Simulation summary

Compound	Case	Functional	Remark	Result
(1̄11)-oriented monoclinic ZrO₂ after surface hydroxylation (4.5 × 10¹⁴ OH/cm² in bridging sites)	surface O atom (bonded to H and Zr, and to Zr of the adsorbate; 0.2 Å above the adsorbate-free surface's top heavy atom) beside intact adsorbed Zr(NMe2)4, adsorption density 0.75 nm⁻²	r2SCAN ΔSCF on r2SCAN+rVV10 geometries	its lab check passed, but had no case like this; a bond of the surface opens	O 1s binding energy (referenced to the vacuum level of the adsorbate-free surface, calibrated to one measured line) 536.28 eV; XPS chemical shift of O 1s from the substrate component 1.62 eV; initial-state component of the O 1s binding energy shift with respect to the substrate line 0.72 eV; final-state (screening) contribution to the O 1s binding energy shift from the substrate line 0.90 eV
hydroxyl-covered β-Ga₂O₃(010) slab with 5.8 terminal and 5.8 bridging OH per nm² of surface	surface O atom (bonded to 2 Ga; accepting an H bond from N, accepting an H bond from O; 1.7 Å below the adsorbate-free surface's top heavy atom) beside reacted HfCp(NMe2)3 (turned into C11H25HfN3 (with H2 from the slab, on O)), adsorption density 0.73 nm⁻²	r2SCAN ΔSCF on r2SCAN+rVV10 geometries	its lab check passed, but had no case like this; other products may be lower	O 1s binding energy (referenced to the vacuum level of the adsorbate-free surface, calibrated to one measured line) 534.76 eV; XPS chemical shift of O 1s from the substrate component -0.98 eV; initial-state component of the O 1s binding energy shift with respect to the substrate line -0.91 eV; final-state (screening) contribution to the O 1s binding energy shift from the substrate line -0.07 eV
hydroxylated α-Al₂O₃(0001) termination with 15.3 μ-OH/nm²	O atom (in AlHO; bonded to H and Al) of the adsorbed product of the step (O)2AlCl* + H2O → (O)2Al(OH)* + HCl (earlier: AlCl3 monomer binds at O-H and loses Cl as HCl, then the grafted group loses Cl as HCl to another O-H), adsorption density 0.73 nm⁻²	PBEsol ΔSCF on r2SCAN+rVV10 geometries	its lab check passed, but had no case like this; the product may have lower forms	O 1s binding energy (referenced to the vacuum level of the adsorbate-free surface, calibrated to one measured line) 535.50 eV; XPS chemical shift of O 1s from the substrate component 1.16 eV
monoclinic HfO₂ with a fluorinated (001) face carrying bridging fluorine at an areal density of 7.6 nm⁻²	O atom (bonded to N, and to Hf of the surface) of intact adsorbed N2O, adsorption density 0.95 nm⁻²	PBEsol ΔSCF on r2SCAN+rVV10 geometries	its lab check passed, but had no case like this; one of several forms of this termination; the surface is metastable, as it has a lower form	O 1s binding energy (referenced to the vacuum level of the adsorbate-free surface, calibrated to one measured line) 541.45 eV; XPS chemical shift of O 1s from the substrate component 4.94 eV
a-SiO₂ capped with 2.1 trimethylsiloxy and 2.1 OH groups per nm²	O atom (in C4H13HfO4; bonded to C and Hf; one of 3 alike) of reacted Hf(OMe)4 (turned into C4H13HfO4 (with H from the slab, on O)), adsorption density 0.69 nm⁻²	PBEsol ΔSCF on r2SCAN+rVV10 geometries	its lab check passed, but had no case like this; one small patch, and a learned potential made the glass; the surface is metastable, as it has a lower form; other products may be lower	O 1s binding energy (referenced to the vacuum level of the adsorbate-free surface, calibrated to one measured line) 535.80 eV; XPS chemical shift of O 1s from the substrate component -1.74 eV
hydroxylated wurtzite ZnO(0001), with 5.6 bridging OH per nm²	surface O atom (bonded to H and Zn, and to Si of the adsorbate; donating an H bond to O; 0.7 Å above the adsorbate-free surface's top heavy atom) beside intact adsorbed SiH4, coverage 0.92 per nm²	HSE06 ΔSCF on r2SCAN+rVV10 geometries	its lab check passed, but had no case like this; the slab has an unscreened polarization field; the slab's own field lowers the top's lines by roughly 0.2 eV against the substrate's; at best metastable, as a reacted form is lower; a bond of the surface opens	O 1s binding energy (referenced to the vacuum level of the adsorbate-free surface, calibrated to one measured line) 535.03 eV; XPS chemical shift of O 1s from the substrate component 1.92 eV